Calculated properties

formula, space group, system, functional, remark, result, measured
Ag2 Al1 F7 Fe1, Imma, -, PBE+U, -, maximum local spin moment 3.790 μB, -
Nb2 S5, Cmmm, -, SCAN, doubtful: it includes the strain energy of another functional's geometry, formation energy per atom -0.7 eV atom⁻¹, -
As1 Ga1 In1 P1, R3m, -0.5% biaxial strain in the (0001) plane, PET-OMat-S (machine-learned potential), -, mean atomic volume 25 Å³ per atom, -
CsLaFeTaO6, F-43m, -, vdW-DF-C09, -, maximum local spin moment 3.953 μB, -
Tl2BrI, P4/mmm, -, PET-MAD-S 1.6 (machine-learned potential), -, G_H 12.58 GPa; E_Hill 31.25 GPa; elastic stiffness constant C11 42.01 GPa; elastic stiffness constant C12 8.35 GPa; elastic stiffness constant C13 10.12 GPa; elastic stiffness constant C33 40.49 GPa, -
Mo1 Pt1 Te4, P-6m2, "+2% biaxial strain in the (0001) plane, other dimensions held", rev-vdW-DF2, doubtful, E_strain 6.134 meV atom⁻¹, -
C1 Si1 W2, R-3m, -, PBEsol, -, D(E) averaged from about 0.2 eV below to about 0.2 eV above E_F 0.623 states/eV per atom; Fermi-surface average of v_F 5.142 10⁵ m/s, -
t-HfO2, -, +1.5% shear strain between [001] and [100], TASK, -, theoretical E_g 6.0 eV, unstrained HfO2 (phase not stated): band gap = 6.0 eV